DFT results

* orthorhombic Tl₂Ba₂O₅ (space group Ima2), -1.2% (001) biaxial strain: PET-MAD-S 1.6 (machine-learned potential) lowest zone-center optical phonon frequency (negative if imaginary) 56.57 cm⁻¹
* triclinic GaAlIn₂Te₄ (space group P1): GGA-PBEsol ΘD (elastic) 172.4 K
* tetragonal ZnAg₂GeTe₄ (space group I4̄): DSH theoretical VBM–CBM gap 0.96 eV
* tetragonal CuMo₂ (space group I4/mmm): GGA-PBEsol ΘD (elastic) 370.1 K